According to r2SCAN+rVV10, MnFeSi2 (space group P21) has an electronic density of states near the Fermi level (within about 0.4 eV) of 0.511 states/eV per atom, an electron spin polarization in an energy window around EF of -55.10 % and a maximum atom-resolved spin moment of 2.048 μ_B.
According to PBEsol, V substituting for Sn in Au5Sn (space group R32) (1 in 4) has an electronic density of states near the Fermi level (within about 0.4 eV) of 0.422 states/eV per atom, an electron spin polarization in an energy window around EF of 24.31 %, a total spin moment ms of the cell of 2.188 μ_B and a maximum atom-resolved spin moment of 2.067 μ_B.
According to LDA, a neutral Hf-on-Ru antisite in HfCrRuAl (space group F-43m) (32-atom cell, from the pure elements) (remark: doubtful: it includes the strain energy of another functional's geometry) has an energy of formation of 1.69 eV.
According to rMS-RPBEl, PdSeS (space group P3m1) (remark: doubtful: it includes the strain energy of another functional's geometry) has a formation energy referenced to the P-3m1 phases of PdSe2 and PdS2 of 10.15 meV per atom.